Formula & System & Theory & Result \\
\hline
c-boron phosphide & interstitial Al & DFT (r2SCAN) & Bader charge of the Al atom in charge state +3 2.46 e; Bader charge of the Al atom in charge state +2 2.42 e; Bader charge of the Al atom in charge state +1 2.39 e; Bader charge of the Al atom in charge state 0 2.38 e \\
bare (0001) surface of α-Al2O3 & top Al atom (originally bonded to 3 O) carrying 1 OiPr (the surface has 1 H on its O atoms), 1.37 nm² slab cell & r2SCAN+rVV10 & Bader atomic charge of Al 2.58 e; total Bader charge of the ligands -0.86 e; outward shift of the Al atom 0.56 angstrom; shortest bond distance from the Al atom to the surface 1.73 angstrom; Nb(Al–surface), remaining 3 \\